Calculated properties

Formula; System; Theory; Remark; Uniaxial stress, positive in tension [GPa]
sphalerite (ZnS); +1.5% strain along [111], no Poisson relaxation; PBEsol; doubtful; 1.926